{"compound": "SrSb₂Te₄", "space_group": "Pnma", "method": "r2SCAN+rVV10", "magnetic moment [μB/atom]": 0.0}
{"compound": "HoCdMnScO₆", "space_group": "Pc", "method": "r2SCAN+U", "E_f [eV atom⁻¹]": -2.8}
{"compound": "Mo₅N₄", "space_group": "Cmmm", "method": "r2SCAN", "magnetic moment [μB/atom]": 0.0}
{"compound": "CrNbS₂", "space_group": "Pc", "method": "r2SCAN+rVV10", "magnetic moment [μB/atom]": 0.0}
{"compound": "Ti3V2N5", "space_group": "P63/mmc", "method": "r2SCAN", "rigidity modulus [GPa]": 197, "Young's modulus E [GPa]": 480}
{"compound": "Ca₄Ni₁₀H₁₃", "space_group": "P4/nmm", "method": "r2SCAN", "crystal density [g/cm3]": 5.08, "E_compound − E_competing phases [meV atom⁻¹]": 34, "cohesive energy of the solid [eV atom⁻¹]": 3.51}
{"compound": "InGa₃O₆", "space_group": "Cm", "method": "r2SCAN", "K0 [GPa]": 100}
{"compound": "K₈Ti₉Te₁₈(111̄) slab", "space_group": "Cm", "method": "r2SCAN+rVV10", "surface energy per unit area [J m-2]": 0.4}
{"compound": "Hf₃P₄", "space_group": "P6₃mc", "method": "r2SCAN+rVV10", "volume per atom [Å³/atom]": 19}
{"compound": "CaCu₃SnTc₃O₁₂", "space_group": "Pmmn", "method": "r2SCAN+U", "E_f [eV atom⁻¹]": -1.7}
{"compound": "MnZrSe₃", "space_group": "P3̄1m", "method": "r2SCAN+rVV10", "E_f [eV atom⁻¹]": -1.3}
{"compound": "Ca₃Sc", "space_group": "P4/nmm", "method": "r2SCAN", "E_f [eV atom⁻¹]": 0.0}
{"compound": "SrVO₃", "space_group": "P4mm", "method": "HSE06", "theoretical direct band gap [eV]": 1.97, "crystal density [g/cm3]": 5.36, "E_compound − E_competing phases [meV atom⁻¹]": 42}
{"compound": "Pb₃ZrO₅", "space_group": "P2₁/c", "method": "r2SCAN+rVV10", "volume per atom [Å³/atom]": 17}
{"compound": "Mn₂RhPt(110) slab", "space_group": "Pmmm", "method": "r2SCAN", "work function φ [eV]": 4.7}
{"compound": "O'3-sodium nickelate", "space_group": "C2/m", "system": "double counting: following, bands: r2scan, kelvin: 600", "method": "r2SCAN+DMFT at 600 K", "share of the density of states projected onto magnetic ions at the poorer edge of that gap [%]": 54}